DFT results

Within r2SCAN+rVV10, FrSn2Cl5 (I4/mcm) is found to have a mean electron mass of 0.57 electron masses.
monoclinic MgMnO(PO₄) (No. 9) was studied in r2SCAN+U, where its mean electron mass equals 2.60 electron masses.
triclinic Ag₆SeSCl₂ (No. 1) was studied in r2SCAN, where its mean electron mass equals 0.26 electron masses.
Within r2SCAN, hexagonal Ca₃C₃Te (No. 187) is found to have a mean electron mass of 1.10 electron masses.
Within r2SCAN+U, orthorhombic MnAs₃O₉ (No. 20) is found to have a mean electron mass of 1.10 electron masses.
Within r2SCAN, Rb2NaIrH6 (Fm-3m) is found to have a mean electron mass of 0.56 electron masses.
Within r2SCAN, monoclinic NaGaWO₅ (No. 15) is found to have a mean electron mass of 1.10 electron masses.
monoclinic K₂Cu₃RhF₁₂ (No. 5) was studied in r2SCAN, where its mean electron mass equals 8.20 electron masses.
Within r2SCAN, Tb3CuSiSe7 (P63) is found to have a mean electron mass of 0.73 electron masses.
Within r2SCAN, YScCmSbO7 (Imma) is found to have a mean electron mass of 0.56 electron masses.
Within r2SCAN+rVV10, PbHgS2 (R-3m) is found to have a mean electron mass of 0.43 electron masses.
orthorhombic InGaP₂S₈ (No. 16) was studied in r2SCAN+rVV10, where its mean electron mass equals 4.30 electron masses.
Within r2SCAN, HgZn(SeCN)4 (I-4) is found to have a mean electron mass of 1.70 electron masses.
C24H36F3NO2 (P1) was studied in r2SCAN+rVV10, where its mean electron mass equals 9.20 electron masses.
monoclinic Rb₂K₂OsO₄ (No. 12) was studied in r2SCAN, where its mean electron mass equals 9.00 electron masses.
Within r2SCAN, cubic AlMo₄Se₈ (No. 216) is found to have a mean electron mass of 9.80 electron masses.
rhombohedral Na₄Y₃UTe₈ (No. 166) was studied in r2SCAN+rVV10, where its mean electron mass equals 0.50 electron masses.
Within r2SCAN+U+rVV10, monoclinic V₂BrCl₃ (No. 12) is found to have a mean electron mass of 3.10 electron masses.
Within r2SCAN, orthorhombic K₂TlVO₄ (No. 59) is found to have a mean electron mass of 1.40 electron masses.
Within r2SCAN+U+rVV10, tetragonal BaMnCl₄ (No. 141) is found to have a mean electron mass of 2.80 electron masses.
Within r2SCAN, monoclinic PtGaS (No. 4) is found to have a mean electron mass of 0.69 electron masses.
monoclinic NaLi₃ZnTeO₆ (No. 5) was studied in r2SCAN, where its mean electron mass equals 0.52 electron masses.
triclinic Li₂CaNpBr₈ (No. 2) was studied in r2SCAN+rVV10, where its mean electron mass equals 12.00 electron masses.
C11H10O3 (P21) was studied in r2SCAN+rVV10, where its mean electron mass equals 6.80 electron masses.
monoclinic CuBrCl₄ (No. 15) was studied in r2SCAN+rVV10, where its mean electron mass equals 9.00 electron masses.
Within r2SCAN+rVV10, tetragonal Cs₂NbI₂Br₄ (No. 139) is found to have a mean electron mass of 1.90 electron masses.
Within r2SCAN+rVV10, orthorhombic TlAgTe (No. 62) is found to have a mean electron mass of 0.23 electron masses.
orthorhombic VIrP (No. 62) was studied in r2SCAN, where its mean electron mass equals 1.40 electron masses.
Within r2SCAN, LiCd4Ge5O14(OH) (P-1) is found to have a mean electron mass of 0.33 electron masses.
Within r2SCAN, triclinic Ba₄Bi₂O₉ (No. 2) is found to have a mean electron mass of 0.92 electron masses.
Within r2SCAN+rVV10, rhombohedral MgGa₂Te₄ (No. 166) is found to have a mean electron mass of 0.12 electron masses.
Within r2SCAN, orthorhombic Li₂CdCl₄ (No. 74) is found to have a mean electron mass of 0.45 electron masses.